formula  case  method  remark  result
gaseous TiC10H27N3Si in the saturated vapor over solid Ti2(C6H15NSi)2(NMe2)4 (C6H15NSi has SMILES CC[Si]([N-2])(CC)CC)  molecular crystal, space group P21/c, 2 formula units per primitive cell  r²SCAN-D4//rev-vdW-DF2  the same calculation in rev-vdW-DF2 missed its lab check on differences between like compounds; melting and decomposition are ignored; this method overstates metal-organics' vapor pressures, on average over tenfold  mole fraction in the saturated vapor at a total pressure of 1 Torr 5.1e-17
a-GaZnO (Ga:Zn = 5:1)  O atom (bonded to 3 Ga at 1.85 to 1.95 Å) (the higher in coupling of 2 such), defect-free, quenched sample 8  r²SCAN with semicore states  such values missed their lab check; a learned potential made the glass  oxygen-17 quadrupolar coupling C_Q 5.44 MHz
Al on Ga's site with added F near the interface of amorphous HfO2 on amorphous InGaZnO4  6.4 Å into the amorphous InGaZnO4 from interface 1  r²SCAN  one site in one model; not checked against measurements  E_b (positive if bound) vs. interstitial F 5.0 Å into amorphous InGaZnO4, E_F at the valence band maximum of amorphous InGaZnO4 0.33 eV; E_b(F) referenced to F interstitial 5.0 Å inside a-InGaZnO4, bound > 0, E_F = midgap of a-InGaZnO4 0.33 eV; binding energy relative to interstitial F 5.0 Å into amorphous InGaZnO4, bound positive, Fermi level at the amorphous InGaZnO4 conduction band edge 0.33 eV
bixbyite In2O3  Ag_In center, in its lowest form at each charge  r²SCAN  its two charges lie on unlike sites or axes; not checked against measurements  (+/0) CTL above the VBM 0.47 eV; dε(+1/0)/dP, referenced to the VBM 16 meV/GPa; pressure coefficient of the energy separation from the (+1/0) level up to the CBM 17 meV/GPa
the gas-phase protolysis Ru(OH)2Cl2 + H2O → Ru(OH)3Cl + HCl  -  ωB97X-D3(BJ)  -  molar activation entropy from infinitely separated reactants along the singlet reaction path at 1 bar and 298 K -157.7 J/(mol K); ΔZPVE from the separated reactants to the singlet TS -2.7 kJ mol⁻¹
intact Si–O bond near the interface between Al2O3 and Si(001)  0.0 Å into the Si from interface 1, the upper (001) face of Si against Al2O3, total charge 0, reaction: Si-O + HF → Si-F + H-O  HSE06  one path at one site in one model; not checked against measurements  E_a,fwd 2.37 eV; back-reaction barrier, E_b,rev 1.00 eV; ΔE_rxn 1.37 eV
tetragonal O3PbTi  Ir_Ti center, with the pure elements as reservoirs  HSE06  a lower state may be missing; a hybrid suits this metal reservoir poorly; not checked against measurements  E_f(q = -3, E_F = E_VBM) 15.95 eV
OH⁻-mediated Ge–O bond cleavage in the GeF3-OSi(OH)3 cluster model of germanium silicate in aqueous solution  3 further explicit waters, etchant at 1 mol/L, an alternative to the lowest path found, associative path  LC-ωPBE-D3(BJ)/SMD//B3LYP-D4  this method missed its lab check; rough, as a constrained structure stands in for a saddle  effective activation Gibbs energy at 25 °C (maximum rise above the lowest preceding minimum, reactants included) 39.3 kJ mol⁻¹